Simulation summary

crystal & symmetry & system & method & result & expt. \\
\hline
GaIn$_2$N$_8$Sc$_4$Y & #71 & - & PBE & computed bandgap 0.00 eV & - \\
InTe & #160 & sheet, 2 ML & HSE06@PBE & electron affinity 3.77 eV & - \\
In$_4$S$_2$SeTe & #6 & sheet, 1L & r2SCAN+D3(BJ) & directionally averaged hole effective mass (harmonic mean) 0.255 m0 & - \\
alpha-quartz O$_2$Si(0001) surface & #152 & 12.7 Å thick & HSE06@PBE & electron affinity 4.05 eV & O2Si (amorphous): electron affinity = 0.9 eV (300 K, approximate) \\